Calculated properties

| Formula | Case | Functional | Remark | Result |
|---|---|---|---|---|
| the reaction MoOI3* → MoOI2* + I* on Mo(110) precovered with 8.0 O per nm² | 1.12 nm² cell | rev-vdW-DF2 | this method missed its lab check on clean surfaces' barriers; the layer rearranges into a higher form than its reference, and a lower one may exist; the barrier may be too high, as the path starts above the reactants' lowest state; the saddle has no imaginary mode on a rigid slab | activation barrier from the adsorbed reactant 0.59 eV; reverse activation barrier from the separately adsorbed products 0.82 eV |
| transfer of one fluorine atom from adsorbed Mo(NH₂)F₃ to the Mo/N-terminated β-Mo₂N(001) surface to leave adsorbed Mo(NH₂)F₂ | - | rev-vdW-DF2 | this method missed its lab check; an earlier saddle may be higher | activation barrier from the adsorbed reactant 0.87 eV |